Task: estimate the DFT (PBEsol) result for ZnMg$_{3}$O$_{4}$ (110) in #123 (10.6-Å-thick slab).
Answer: surface energy per unit area 0.94 J/m2